## MoVTe4 in P-3m1
HSE06 results
computed max. energy gap near E_F: 0.452 eV
computed HOMO-LUMO gap: 0.452 eV
highest spin magnetic moment among all atomic sites: 1.492 μB

## Ba2OsH6 in Fm-3m
PBEsol results
computed max. energy gap near E_F: 1.874 eV
computed HOMO-LUMO gap: 1.874 eV

## K2NaInP2 in C2/c, substitutional S on the P site (S_P), 1 in 8
PBEsol results
computed max. energy gap near E_F: 0.938 eV
computed HOMO-LUMO gap: 0.000 eV

## AuAsO3 in C2/m, neutral Au-on-As antisite, 30-atom cell
HISS results
computed max. energy gap near E_F: 0.595 eV
computed HOMO-LUMO gap: 0.595 eV

## HfTiSi2O8 in Immm
HSE06 results
computed max. energy gap near E_F: 3.014 eV
computed HOMO-LUMO gap: 3.014 eV

## InGa2Te3, neutral Ga-on-Te antisite (site 6 of 6) in a sheet, 36-atom cell
HSE06 results
remark: doubtful
computed max. energy gap near E_F: 0.517 eV
computed HOMO-LUMO gap: 0.517 eV
M_tot per cell: 1 μB

## hexagonal InGaO3
HSE06 results
computed max. energy gap near E_F: 3.307 eV
computed HOMO-LUMO gap: 3.307 eV
experimental value: InGaO3 (β-Ga2O3 type, C2/m): band gap = 3.3 eV (approximate)

## Cd2Zn6S5Se3 in P3m1, neutral S vacancy (V_S) (site 3 of 5), 48-atom cell
DD-RSH-CAM results
computed max. energy gap near E_F: 2.261 eV
computed HOMO-LUMO gap: 2.261 eV

## Ga2S2Te in I41md, substitutional Sn on the S site (Sn_S), 1 in 16
r2SCAN results
computed max. energy gap near E_F: 1.223 eV
computed HOMO-LUMO gap: 1.223 eV

## In5As3S3 in Pm, substitutional N on the S site (N_S) (2-fold site), 1 in 9
PBEsol+D3(BJ) results
computed max. energy gap near E_F: 0.370 eV
computed HOMO-LUMO gap: 0.370 eV

## LiBaBO3 in P21/c, substitutional Ge on the B site (Ge_B), 1 in 8
HSE06 results
computed max. energy gap near E_F: 2.209 eV
computed HOMO-LUMO gap: 2.143 eV
M_tot per cell: 1 μB
highest spin magnetic moment among all atomic sites: 0.122 μB

## chalcopyrite zinc germanium arsenide in I-42d
LC-ωPBE results
computed max. energy gap near E_F: 5.984 eV
computed HOMO-LUMO gap: 5.984 eV
experimental value: band gap = 1.15 eV (chalcopyrite, at Γ)